With HSE06 + one-dimensional multiphonon theory, we obtain for a vacancy of Ga in wurtzite GaN [P63mc] (net spin 1 μB at charge -2 and 0 μB at charge -3) (remark: such values missed their lab check badly, and real capture can be far faster) an electron capture cross-section σn at room temperature via direct multiphonon emission, defect charge q = -2 before capture of 2.3e-20 cm², an electron capture cross-section σn at 150 K via direct multiphonon emission, defect charge q = -2 before capture of 2.5e-21 cm², an electron capture cross-section σn at 450 K via direct multiphonon emission, defect charge q = -2 before capture of 6.6e-20 cm², an electron capture coefficient Cn at room temperature by direct multiphonon capture, initial charge state -2 of 5.9e-13 cm³/s and an apparent activation energy for thermally activated electron capture, from σn(T) near 300 K, capture at charge -2 of 0.07 eV.
With DD-r2SCAN + one-dimensional multiphonon theory with HSE06 coupling, we obtain for Nb_Si in 4H-SiC (k configuration on the Si sublattice, M(q = +1) = 0 μ_B, M(q = 0) = 1 μ_B) (remark: from an extrapolated curve; other routes probably dominate; depends on where the coupling is taken; such values missed their lab check badly, and real capture can be far faster) an electron capture cross-section σn at room temperature via direct multiphonon emission, defect charge q = +1 before capture of 3.9e-19 cm².
With r2SCAN + one-dimensional multiphonon theory with HSE06 coupling, we obtain for Ru_i in monoclinic HfO2 [P21/c, #14] (net spin moment: 1 μB for charge +1, 0 μB for charge 0) (remark: other routes probably dominate; such values missed their lab check badly, and real capture can be far faster) an electron capture cross-section σn at room temperature via direct multiphonon emission, defect charge q = +1 before capture of 6.5e-16 cm².
With DD-r2SCAN + one-dimensional multiphonon theory with HSE06 coupling, we obtain for Sb_Si-Au_Si in Si-I (net spin moment: 1 μB for charge +1, 2 μB for charge 0) (remark: the spin is unsure; from an extrapolated curve; such values missed their lab check badly, and real capture can be far faster) a direct multiphonon hole capture cross-section at room temperature, charge state 0 of 3.1e-15 cm².
With HISS + one-dimensional multiphonon theory with HSE06 coupling, we obtain for Ir on Ga's site in InGaZnO4 [P2/m] (with its cations ordered, net spin 1 μB at charge +1 and 2 μB at charge 0) (remark: other routes probably dominate; depends on where the coupling is taken; such values missed their lab check badly, and real capture can be far faster) a direct multiphonon hole capture cross-section at room temperature, charge state 0 of 1.8e-20 cm².
With HSE06 + one-dimensional multiphonon theory, we obtain for C on Si's site next to interstitial H in beta-Si3N4 [P63/m] (net spin 1 μB at charge -2 and 0 μB at charge -3, in a metastable form at charge -3) (remark: it has rearranged away from the named sites; one charge is never the lowest (negative U); from an extrapolated curve; other routes probably dominate; depends on where the coupling is taken; such values missed their lab check badly, and real capture can be far faster) a direct multiphonon hole capture cross-section at room temperature, charge state -3 of 6.2e-21 cm², a direct multiphonon hole capture cross-section at 150 K, charge state -3 of 7.2e-21 cm², a direct multiphonon hole capture cross-section at 450 K, charge state -3 of 1.2e-20 cm², a direct multiphonon hole capture coefficient at room temperature for the defect in charge state -3 of 7.2e-14 cm³/s and an activation energy of the hole capture cross section near 300 K for charge state -3 of 0.02 eV.
Calculations on N_i in alpha-quartz SiO2 [P3221, #154] (net spin moment: 0 μB for charge +1, 1 μB for charge 0) with DD-r2SCAN + one-dimensional multiphonon theory with HSE06 coupling (remark: a lower electronic state was found; depends on where the coupling is taken; such values missed their lab check badly, and real capture can be far faster) yield a direct multiphonon hole capture cross-section at room temperature, charge state 0 of 4.4e-20 cm².